Calculated properties

Formula  Symmetry  Method  Mean atomic volume [A^3/atom]
AsGa5InSb5  Pmm2  PBEsol  28.4